First-principles data

monoclinic OsPt3Si4 (space group Pm, monoclinic)
functional: r2SCAN
bulk elastic modulus: 205 GPa

orthorhombic Zn2PN3(010) slab (space group Cmc21, orthorhombic)
functional: r2SCAN
surface energy: 1.59 J m⁻²

Zr2SiAsPo2 (space group P-4m2)
functional: rev-vdW-DF2
volume: 24.7 Å³/atom

orthorhombic GaSbTe(001) slab (space group Pnma, orthorhombic)
functional: r2SCAN+rVV10
VBM depth below vacuum: 5.42 eV

Hf3MoZn2 (space group P-3m1), (10-14) surface
functional: r2SCAN
surface energy: 2.25 J m⁻²

rhombohedral Ti3PtN (space group R-3c, rhombohedral)
functional: r2SCAN+rVV10
ratio of the second-largest to the largest principal plasma energy: 1
solar absorption efficiency of a flat surface: 46 %
T_vis (daylight, 10 nm thick film): 26 %
−ε1/ε2 at 1550 nm: 0.00
power reflection coefficient at 1550 nm: 63 %
difference in %R between polarizations (λ = 1550 nm): 5 points

tetragonal Mg5Al2Te8(112) slab (space group I-4m2, tetragonal)
functional: r2SCAN
surface energy: 0.33 J m⁻²

rhombohedral LiSb2Te4 (space group R-3m, rhombohedral)
functional: r2SCAN, intrinsic part, bands filled at 300 K
SHC for spin along the spin-current direction (r2SCAN): 30 ħ/e S/cm
σSH (r2SCAN): 141 ħ/e S/cm